First-principles data

## Ru2Cu7Al3 [P3m1]
PET-MAD-S 1.6 (machine-learned potential) results
G_VRH: 48.85 GPa
Hill Young's modulus EH: 132.6 GPa
elastic stiffness c11: 270.7 GPa
elastic stiffness c12: 112.5 GPa
elastic stiffness c13: 82.82 GPa
elastic stiffness c33: 294.7 GPa